DFT results

α-quartz silicon dioxide (#154), Tc-on-Si substitution, charge +2, spin 1/2, about C2 symmetry, nucleus: Si with 4 O at 1.58 to 1.73 Å, 3.26 Å from the atom with the most spin, mean of 2 alike by DFT-HSE06 -> site spin magnetisation (Voronoi-cell integration) 0.004 electrons, integrated s spin density inside the atomic PAW sphere 0.001 electrons, p-projected spin magnetization within the atom's PAW sphere 0.003 electrons, d-orbital spin population in the atom's PAW sphere 0.001 electrons
amorphous mixed oxide of indium, gallium and zinc in the atomic proportions 5:1:3, O atom (bonded to 3 In and 1 Zn; 3.50 Å from the defect) at an O vacancy holding two H (charge 0; as two H on metals; the missing O was bonded to 2 In and 1 Zn; nearest metals In at 2.1 Å, In at 2.1 Å, Zn at 2.2 Å, In at 3.2 Å and Zn at 3.2 Å) by HSE06 on r²SCAN geometries (remark: such values missed their lab check; a learned potential made the glass) -> ¹⁷O quadrupole coupling constant (C_Q) -1.05 MHz